amorphous HfO₂ with 6.7 OH per 100 Å² of surface, HfCl4 adsorbed on a full inhibitor layer of dichlorodimethylsilane (bound by SiMe2Cl2 + H* → SiC2H6Cl* + HCl; 3.3 per nm²), 1.19 nm² cell by transition-state theory on optB88-vdW//r2SCAN+rVV10 (remark: not checked against measurements; one patch of a glass that a learned potential made; with estimated vibrations) -> Arrhenius activation energy for molecular desorption (250 °C) 0.81 eV, lg(k_des/s⁻¹), molecular desorption, T = 150 °C 8.6, lg(k_des/s⁻¹), molecular desorption, T = 250 °C 10.4, lg(k_des/s⁻¹), molecular desorption, T = 350 °C 11.7